First-principles data

[HISS] interstitial O near the interface of amorphous Al2O3 on amorphous In3GaZn2O8, 0.3 Å into the amorphous Al2O3 from interface 1, bonded to 3 Al at charge 0, bonded to 3 Al + 1 In at charge -2 (remark: one site in one model; a metastable level in HSE06; the defect moves or rebonds away from this site; its depth differs with its charge; the same calculation in HSE06 missed its lab check): (0/-1) charge transition level above the VBM of amorphous In3GaZn2O8 = 3.06 eV, (-1/-2) charge transition level above the VBM of amorphous In3GaZn2O8 = 2.16 eV